Compound; Space group; System; Functional; Remark; Substitution energy [eV]
ordered Ta2Ga0.5Al0.5C; P-6m2; N on the C site, 1 out of 8; SOGGA; doubtful: it includes the strain energy of another functional's geometry; -0.67
delta-Al3FeSi2; Pbcn; Ge on the Si site, 1 out of 8; r²SCAN+rVV10; -; 0.23